* amorphous InGaZnO4 generated with a cooling rate of 270 K/ps, Ga atom (bonded to 5 O; 3.80 Å from the defect) at an O vacancy holding one H (charge +1; as H on metal; the missing O was bonded to 1 In and 2 Zn; nearest metals Zn at 1.8 Å, In at 2.2 Å, Zn at 2.3 Å, In at 2.8 Å and Ga at 3.1 Å): LAK on r2SCAN geometries (remark: such values missed their lab check; a learned potential made the glass; includes a lasting rearrangement of the glass) ⁷¹Ga QCC (C_Q) 13.7 MHz